Computed values

With DFT (r2SCAN), we obtain for Ba2 In2 Zn1 (space group C2/m, No. 12) a mean atoms-in-molecules (AIM) charge on Ba of 1.13 e, a mean atoms-in-molecules (AIM) charge on Zn of -0.48 e and a mean atoms-in-molecules (AIM) charge on In of -0.89 e. With r²SCAN+rVV10, we obtain for rhenium(VII) oxide (space group P2_12_12_1, No. 19) a mean atoms-in-molecules (AIM) charge on Re of 3.03 e and a mean atoms-in-molecules (AIM) charge on O of -0.86 e. Calculations on Ga1 Nb14 V1 (space group P4/mmm, No. 123) with DFT (r2SCAN) yield a mean atoms-in-molecules (AIM) charge on Nb of 0.04 e, a mean atoms-in-molecules (AIM) charge on V of 0.29 e and a mean atoms-in-molecules (AIM) charge on Ga of -0.86 e. With DFT (r2SCAN), we obtain for Hf3InC2 (space group P63/mmc) a mean atoms-in-molecules (AIM) charge on Hf of 1.78 e, a mean atoms-in-molecules (AIM) charge on In of -0.94 e and a mean atoms-in-molecules (AIM) charge on C of -2.20 e.